First-principles data

## PtSn2Nb2S10 (space group No. 8), 2D slab, 2-layer slab
LDA results
electron affinity: 6.0 eV

## YPd2Ga (space group No. 62)
PBEsol results
volume: 18 Å³/atom

## Ti5CuAl4(101) surface (space group No. 123), 8.3 Å thick film
HSE06 results
density of states within about 0.2 eV of the Fermi level: 0.635 states/eV per atom

## CsRbPdH4 (space group No. 118)
BLYP results
formation energy: -0.4 eV/atom